DFT results

Zr4AuAg (P4/mmm) | PET-MAD-S 1.6 (machine-learned potential) | formation energy -0.28 eV/atom
ordered BiSbSe0.5Te2.5 (P2/m) | r2SCAN+D3(BJ) | formation energy -0.23 eV/atom
Nb6Ag3Hg (Amm2) | PET-MAD-S 1.6 (machine-learned potential) | formation energy 0.10 eV/atom
Hf3Ti3GeSi2 (P-62m) | r2SCAN+D3(BJ)-ATM | formation energy -0.80 eV/atom
Ti3NbCo8Al4 (Pm-3m) | rSCAN (remark: doubtful: it includes the strain energy of another functional's geometry) | formation energy -0.58 eV/atom
ordered Mg0.5Cd0.5HfBi (Cmcm) | LAK (remark: doubtful: it includes the strain energy of another functional's geometry) | formation energy -0.05 eV/atom
ordered KAuSe1.75S0.25 (Imm2) | r²SCAN | formation energy -0.71 eV/atom
ordered Hf0.5Zr2.5Fe4In (C2/m) | r²SCAN | formation energy 0.06 eV/atom
ordered Hf0.2Ti0.8S0.8Se1.2 (P3m1) | WC (remark: doubtful: it includes the strain energy of another functional's geometry) | formation energy -1.31 eV/atom
SrSO2 (Aea2) | HSE (remark: doubtful: it includes the strain energy of another functional's geometry) | formation energy -1.94 eV/atom
Sc6ZnSb2 (P-62m) | GGA-PBEsol | formation energy -0.61 eV/atom
Cs2ZnSnTeSe3 (Cm) | GAM | formation energy -0.68 eV/atom
VTa2NbC4 (R3m) | r2SCAN+SOC (remark: doubtful: it includes the strain energy of another functional's geometry) | formation energy -0.66 eV/atom
NbVO5 (Pmn2_1) | GGA-PBEsol (remark: doubtful: it includes the strain energy of another functional's geometry) | formation energy -2.46 eV/atom
LiNbSe3 (R-3) | LDA (remark: doubtful: it includes the strain energy of another functional's geometry) | formation energy -0.80 eV/atom
Cs4Cu3AgO4 (Fmm2) | GGA-PBEsol | formation energy -0.93 eV/atom
Hf2ZrTaS8 (C2/m) | HSE06+D3(BJ) (remark: doubtful: it includes the strain energy of another functional's geometry) | formation energy -1.67 eV/atom
Ba3SrIn2Ga2O10 (P1) | MACE-MPA-0 (machine-learned potential) | formation energy -2.35 eV/atom
HfTiFeIr (F-43m) | r²SCAN (remark: doubtful: it includes the strain energy of another functional's geometry) | formation energy -0.66 eV/atom
Sc2Cu4Al5Ga (Cmmm) | r2SCAN+SOC | formation energy -0.38 eV/atom
La3Cu2 (I4/mmm) | r²SCAN | formation energy -0.10 eV/atom
TaNb2Ge2 (P4/mbm) | r²SCAN | formation energy -0.46 eV/atom
CaSn2Br6 (C2/m) | HSE (remark: doubtful: it includes the strain energy of another functional's geometry) | formation energy -1.30 eV/atom
ordered Sr3Al0.5Ga0.5O (Fm-3m) | r2SCAN+D4 | formation energy -1.32 eV/atom
ordered HfTa2.5Nb0.5C4 (R3m) | r2SCAN+SOC (remark: doubtful: it includes the strain energy of another functional's geometry) | formation energy -0.85 eV/atom
PtNiS4 (P2/m), sheet, 1 layer | HSE06+D3(BJ) (remark: doubtful: it includes the strain energy of another functional's geometry) | formation energy -0.29 eV/atom
Ta2Mo (C2/m) | r2SCAN+SOC (remark: doubtful: it includes the strain energy of another functional's geometry) | formation energy -0.14 eV/atom
ordered In0.4Ga0.4Al0.2As0.6Sb0.4 (Cm) | r²SCAN | formation energy -0.33 eV/atom
SnGeO3 (Cmcm) | r2SCAN+D3(BJ) | formation energy -1.50 eV/atom
ZnGaSnSb3 (Imm2) | r²SCAN (remark: doubtful: it includes the strain energy of another functional's geometry) | formation energy -0.12 eV/atom
Y4Al5Zn (Amm2) | PET-MAD-S 1.6 (machine-learned potential) | formation energy -0.50 eV/atom
Ti2TaMoC3 (P-1) | PET-MAD-S 1.6 (machine-learned potential) | formation energy -0.73 eV/atom